[r2SCAN+rVV10] (111̄) arsenopyrite-type FeAsSe surface, NM calculation: surface energy γ = 1.5 J/m^2
[r²SCAN] (101) kesterite CZGS surface (No. 82): surface energy γ = 0.5 J/m^2
[r²SCAN] (011) Sc₃InO₂ surface (No. 59) (remark: perhaps lowered by a distortion): surface energy γ = 1.2 J/m^2
[r²SCAN] (010) Cs₂Rb₈Cr₁₁Te₁₆ surface (No. 8): surface energy γ = 0.1 J/m^2
[r²SCAN] (201) SrSnTe₂ surface (No. 12): surface energy γ = 0.3 J/m^2
[r²SCAN] YAlF6 (R-3), (10-11) surface: surface energy γ = 1.0 J/m^2
[r²SCAN] Sr2AlIrO6 (Fm-3m), (331) surface: surface energy γ = 1.5 J/m^2
[r2SCAN+D4] (0001) Sb₈Se₃ surface (No. 166): surface energy γ = 0.2 J/m^2
[r2SCAN+rVV10] (170) CuHg₂CdGaTe₅ surface (No. 20) (remark: perhaps lowered by a distortion): surface energy γ = 0.4 J/m^2
[r2SCAN+rVV10] (010) ordered Mg₀.₅Cd₀.₅As₂ surface (No. 22): surface energy γ = 0.7 J/m^2
[r2SCAN+rVV10] (0001) Mg₅Pd₅Sb surface (No. 156): surface energy γ = 1.1 J/m^2
[r²SCAN] MgAl2GeN4 (Pmn21), (100) surface: surface energy γ = 2.2 J/m^2
[r²SCAN] CoTe (cobalt(II) telluride) (No. 194), (101̄1) facet: surface energy γ = 0.5 J/m^2
[r²SCAN] (110) MgAuGa surface (No. 129): surface energy γ = 0.7 J/m^2
[r²SCAN] Ni₂B (dinickel boride) (No. 140), (211) facet, NM calculation: surface energy γ = 2.4 J/m^2
[r2SCAN+rVV10] Ba6SrBi3F8 (Pbam), (102) surface (remark: perhaps lowered by a distortion): surface energy γ = 0.6 J/m^2